Simulation summary

Q: What does r²SCAN+rVV10 with HSE06 band edges give for I4/mmm WSi2(101) on P21/m V2O5(001) (remark: this method failed a lab check: a barrier's change between two metals on one substrate)?
A: The electron barrier is 0.30 eV and the hole barrier is 2.53 eV.

Q: What does r2SCAN give for a crystalline MoVN2/a-ZrO2 stack (remark: a learned potential made the glass)?
A: The work function of the parted electrode is 3.429 eV and the unrelaxed work of separation is 2.061 J/m².

Q: What does r²SCAN with HSE06 band edges give for TaSn2 on Si(110) (remark: this method failed its lab check)?
A: The electron barrier is 0.58 eV and the hole barrier is 0.54 eV.

Task: estimate the r²SCAN+rVV10 result for Fm-3m MgSe(100) on C2/m As2Te3(001).
Answer: work of separation 0.36 J/m², shortest distance across 2.89 Å and interface dipole 0.07 eV

Q: What does HSE06 give for Pt in place of Ti at the interface of Ti5Si3(0001) on Si(111) (1.95×10¹⁴ per cm²) (remark: another sort of site lies lower; the contact is strongly strained; a lone dopant may differ; an idealized interface; the same calculation in r2SCAN failed its lab check)?
A: The energy relative to the main interface site (in place of Ti, in the first atomic layer of Ti5Si3) is 0.00 eV and the energy relative to the main interface site (in place of Ti, in the interior of Ti5Si3) is 1.19 eV.

Q: What does r²SCAN+rVV10 with HSE06 band edges give for orthorhombic SrHfO3(001) on top of tetragonal HgCdTe2(100) [zincblende (110)]?
A: The valence offset (film less substrate) is -2.87 eV and the conduction offset (film less substrate) is 2.44 eV.

Task: estimate the r²SCAN+rVV10 result for P63/m Nb3Te4(10-10) on R-3m NaHoS2(10-14) (remark: this method failed a lab check: work of separation).
Answer: work of separation 0.72 J/m²

Task: estimate the r²SCAN+rVV10 result for hexagonal Mn5Ge3(10-10) on top of orthorhombic TiSi(110).
Answer: work of separation 2.57 J/m², shortest distance across 2.53 Å and contact potential 0.48 eV